First-principles data

detailed balance with unit sticking on r2SCAN+rVV10//rev-vdW-DF2 run on adsorbed CH3CCH on Ru(10-15) (remark: the same calculation in rev-vdW-DF2 missed its lab check on binding energies) finished: base-10 logarithm of the desorption rate constant in s⁻¹ at 200 °C = -20.7, base-10 logarithm of the desorption rate constant in s⁻¹ at 300 °C = -14.2, base-10 logarithm of the desorption rate constant in s⁻¹ at 400 °C = -9.6
detailed balance with unit sticking on rev-vdW-DF2 run on adsorbed CH3C(CH2)OH on Mo(110) (remark: this method missed its lab check on binding energies) finished: base-10 logarithm of the desorption rate constant in s⁻¹ at 200 °C = -2.0, base-10 logarithm of the desorption rate constant in s⁻¹ at 300 °C = 1.5, base-10 logarithm of the desorption rate constant in s⁻¹ at 400 °C = 3.9
detailed balance with unit sticking on r2SCAN+rVV10//rev-vdW-DF2 run on HCHO adsorbed on Ni/Si-terminated NiSi(111) (remark: the same calculation in rev-vdW-DF2 missed its lab check on binding energies) finished: base-10 logarithm of the desorption rate constant in s⁻¹ at 200 °C = -8.5, base-10 logarithm of the desorption rate constant in s⁻¹ at 300 °C = -4.0, base-10 logarithm of the desorption rate constant in s⁻¹ at 400 °C = -0.9
detailed balance with unit sticking on rev-vdW-DF2 run on Ta(N(CH3)2)5 surface species on the Al-terminated (110) face of Al3Ta (remark: this method missed its lab check on binding energies) finished: base-10 logarithm of the desorption rate constant in s⁻¹ at 200 °C = 9.7, base-10 logarithm of the desorption rate constant in s⁻¹ at 300 °C = 11.2, base-10 logarithm of the desorption rate constant in s⁻¹ at 400 °C = 12.2
detailed balance with unit sticking on optB88-vdW//rev-vdW-DF2 run on adsorbed CH3CH2I on Ir(111) (remark: the same calculation in rev-vdW-DF2 missed its lab check on binding energies) finished: base-10 logarithm of the desorption rate constant in s⁻¹ at 200 °C = 4.8, base-10 logarithm of the desorption rate constant in s⁻¹ at 300 °C = 6.7, base-10 logarithm of the desorption rate constant in s⁻¹ at 400 °C = 8.1
detailed balance with unit sticking on RPBE//rev-vdW-DF2 run on TiI3 adsorbed on the (110) facet of Al3Ti with Al as the terminating layer (remark: the same calculation in rev-vdW-DF2 missed its lab check on binding energies) finished: base-10 logarithm of the desorption rate constant in s⁻¹ at 200 °C = -0.2, base-10 logarithm of the desorption rate constant in s⁻¹ at 300 °C = 2.9, base-10 logarithm of the desorption rate constant in s⁻¹ at 400 °C = 5.0
detailed balance with unit sticking on optB88-vdW//rev-vdW-DF2 run on SiH2Br2 adsorbed on Mo/Si-terminated tetragonal MoSi2(110) (remark: the same calculation in rev-vdW-DF2 missed its lab check on binding energies; a pose with a barely broken bond is lower; some starts fell apart, so it may be short-lived) finished: base-10 logarithm of the desorption rate constant in s⁻¹ at 200 °C = -3.8, base-10 logarithm of the desorption rate constant in s⁻¹ at 300 °C = -0.2, base-10 logarithm of the desorption rate constant in s⁻¹ at 400 °C = 2.3
detailed balance with unit sticking on r2SCAN+rVV10//rev-vdW-DF2 run on SiH2Cl2 adsorbed on Si-terminated CoSi2(111) (remark: the same calculation in rev-vdW-DF2 missed its lab check on binding energies) finished: base-10 logarithm of the desorption rate constant in s⁻¹ at 200 °C = 12.4, base-10 logarithm of the desorption rate constant in s⁻¹ at 300 °C = 12.9, base-10 logarithm of the desorption rate constant in s⁻¹ at 400 °C = 13.2